DFT results

MgCd2ZnSe4 (space group P3m1) by HSE06@PBE => theoretical energy band gap 1.92 eV
TaMoCN (space group #156), under +3.6% shear between [0001] and [11̄00] by PBEsol => theoretical energy band gap 0.00 eV
K₄NaCl₅ (space group #12), +2% biaxial strain in (001), no Poisson relaxation by HSE06@PBE => theoretical energy band gap 6.14 eV
CdZnS₂ (space group #115) by GW (G0W0 from PBE) => theoretical energy band gap 2.41 eV